When CoVS3 (space group P21/m) is calculated with PBEsol+DMFT, the largest persistent d-electron local moment in the paramagnet is 0.464 μ_B, the maximum short-time (τ = 0) d-shell moment is 1.877 μ_B and the quasiparticle mass enhancement factor m*/mb is 1.440.
We ran PBEsol+DMFT on Mo2Ni3Pt3 (space group R-3m) (superlattice, 2/2 stacking) and found that its largest persistent d-electron local moment in the paramagnet is 0.495 μ_B, its maximum short-time (τ = 0) d-shell moment is 1.867 μ_B and its quasiparticle mass enhancement factor m*/mb is 1.345.
We ran PBEsol+DMFT on TaNbAl6 (space group P4/mmm) (1 + 1 superlattice) and found that its largest persistent d-electron local moment in the paramagnet is 0.053 μ_B and its maximum short-time (τ = 0) d-shell moment is 1.697 μ_B.
We ran PBEsol+DMFT on Hf2Nb2C2SeS (space group P-6m2) (1 + 1 superlattice) and found that its largest persistent d-electron local moment in the paramagnet is 0.112 μ_B, its maximum short-time (τ = 0) d-shell moment is 1.687 μ_B and its quasiparticle mass enhancement factor m*/mb is 1.065.
We ran PBEsol+DMFT on CoNiPt2 (space group Pmmm) (superlattice, 1/1 stacking) and found that its largest persistent d-electron local moment in the paramagnet is 1.221 μ_B, its maximum short-time (τ = 0) d-shell moment is 1.766 μ_B and its quasiparticle mass enhancement factor m*/mb is 2.298.
We ran PBEsol+DMFT on Nb2C (space group P-3m1) and found that its largest persistent d-electron local moment in the paramagnet is 0.066 μ_B, its maximum short-time (τ = 0) d-shell moment is 1.683 μ_B and its quasiparticle mass enhancement factor m*/mb is 1.077.
We ran PBEsol+DMFT on LiBaCaCuO4 (space group Pmmm) (superlattice, 1/1 stacking) and found that its largest persistent d-electron local moment in the paramagnet is 0.000 μ_B and its maximum short-time (τ = 0) d-shell moment is 0.802 μ_B.
We ran PBEsol+DMFT on MnFeCoGa (space group Pmm2) (superlattice, 2/2 stacking) and found that its largest persistent d-electron local moment in the paramagnet is 3.260 μ_B and its maximum short-time (τ = 0) d-shell moment is 3.486 μ_B.
When GdRh3C (space group Pm-3m) is calculated with PBEsol+DMFT, the largest persistent d-electron local moment in the paramagnet is 0.029 μ_B, the maximum short-time (τ = 0) d-shell moment is 1.242 μ_B and the quasiparticle mass enhancement factor m*/mb is 1.105.
We ran PBEsol+DMFT on LaMn2 (space group Fd-3m) (remark: not the ground state) and found that its largest persistent d-electron local moment in the paramagnet is 2.384 μ_B and its maximum short-time (τ = 0) d-shell moment is 2.955 μ_B.
We ran PBEsol+DMFT on TaMn2B (space group Cmcm) and found that its largest persistent d-electron local moment in the paramagnet is 0.300 μ_B, its maximum short-time (τ = 0) d-shell moment is 1.922 μ_B and its quasiparticle mass enhancement factor m*/mb is 1.382.
We ran PBEsol+DMFT on Rh6CoNi (space group Pmma) (superlattice, 2/2 stacking) and found that its largest persistent d-electron local moment in the paramagnet is 0.970 μ_B, its maximum short-time (τ = 0) d-shell moment is 1.751 μ_B and its quasiparticle mass enhancement factor m*/mb is 1.573.
When Mn2CoRhZn4 (space group P4/mmm) (superlattice, 2/2 stacking) is calculated with PBEsol+DMFT, the largest persistent d-electron local moment in the paramagnet is 3.439 μ_B and the maximum short-time (τ = 0) d-shell moment is 3.581 μ_B.
We ran PBEsol+DMFT on Ta2NbW3 (space group R-3m) and found that its largest persistent d-electron local moment in the paramagnet is 0.060 μ_B, its maximum short-time (τ = 0) d-shell moment is 1.712 μ_B and its quasiparticle mass enhancement factor m*/mb is 1.013.
When PdPtSe4 (space group P21/c) (superlattice, 1/1 stacking) is calculated with PBEsol+DMFT, the largest persistent d-electron local moment in the paramagnet is 0.062 μ_B, the maximum short-time (τ = 0) d-shell moment is 0.872 μ_B and the quasiparticle mass enhancement factor m*/mb is 1.029.
When Hf2CoNi (space group P21/m) is calculated with PBEsol+DMFT, the largest persistent d-electron local moment in the paramagnet is 0.090 μ_B, the maximum short-time (τ = 0) d-shell moment is 1.410 μ_B and the quasiparticle mass enhancement factor m*/mb is 1.104.